interstitial O in non-crystalline InGaZnO4, at a site where it rests at charge 0 as a peroxide ion, with O bonded to Zn at 1.94 Å, In at 2.19 Å, and O bonded to In at 2.16 Å, In at 2.20 Å, In at 2.30 Å
functional: DFT-r2SCAN
remark: a learned potential made the glass; not checked against measurements, and a related check on crystals missed; the RPA puts such levels lower in energy; one site in one model
(0/-2) thermodynamic transition level below the conduction band edge: 0.59 eV

O vacancy holding two H in amorphous Ga-Zn oxide (Ga:Zn = 1:5), mean over sites
functional: DFT-r2SCAN
remark: a learned potential made the glass; not checked against measurements; the RPA puts such levels lower in energy
(+2/0) thermodynamic transition level below the conduction band edge: -0.26 eV
depth of the ε(+2/0) transition level below the CBM, after any downhill hop at each charge: -0.23 eV

interstitial H in amorphous In-Ga-Zn oxide (In:Ga:Zn = 10:1:1), 177-atom sample no. 3
functional: DFT-HSE06
remark: a learned potential made the glass; not checked against measurements; the RPA puts such levels lower in energy
level depth E_C − ε(+1/-1) with each charge at its own most stable site (charge -1 limited to the hydride form): -1.26 eV
CTL (+1/-1) depth from the CBM, most stable site at each charge: -1.16 eV

H interstitial in amorphous In-Ga-Zn-O (In:Ga:Zn = 1:3:6), 154-atom sample no. 3
functional: DFT-HSE06
remark: a learned potential made the glass; not checked against measurements; the RPA puts such levels lower in energy
level depth E_C − ε(+1/-1) with each charge at its own most stable site (charge -1 limited to the hydride form): -0.55 eV
CTL (+1/-1) depth from the CBM, most stable site at each charge: -0.55 eV